DFT (r2SCAN) run on orthorhombic CrTiZrN3 (010) [Imm2], slab thickness = 8.8 Å finished: E_vac − EF = 2.88 eV